Computed values

When the initial uptake of tricarbonyl(1,3-cyclohexadiene)ruthenium after the inhibitor butanal (100 Pa; a full layer wherever it stays) on TiN(100) (bare) vs. a-Si3N4 (NH2: 4.3 nm⁻², NH: 4.3 nm⁻²) (precursor pressure at the surface 10 Pa) is calculated with transition-state theory on r²SCAN+rVV10 (no better than guessing on published processes) (remark: this method missed its lab check on sticking probabilities; first steps on ideal surfaces, not a film's selectivity; one patch of a glass that a learned potential made; the slab has a lower form; this approach missed its lab check on selectivity; uptake on TiN(100) may be too low), the log10 of the uptake rate on TiN(100) over that on Si3N4 (150 °C) is -42.2, the log10 of the uptake rate on TiN(100) over that on Si3N4 (250 °C) is -34.5 and the log10 of the uptake rate on TiN(100) over that on Si3N4 (350 °C) is -29.3.